According to LAK on r²SCAN geometries, a Ga atom (bonded to 5 O at 1.85 to 1.99 Å) (the lower in coupling of 2 such) in amorphous oxide of Ga and Zn in the atomic ratio 5:1 (sample 6, generated by quenching, no defect introduced) (remark: such values missed their lab check; a learned potential made the glass) has a ⁷¹Ga NMR quadrupolar coupling parameter C_Q of 7.8 MHz.